DFT (r2SCAN) predicts that sulfur at the Σ13 (431)[$\bar{1}$11] symmetric tilt boundary of face-centered cubic Cu (solute on the Cu site 1.6 Å away from the interface plane, boundary area of 0.98 nm² per solute atom) (remark: this method missed its lab check) has a solute binding energy relative to a substitutional site in bulk Cu, negative if bound of -0.52 eV.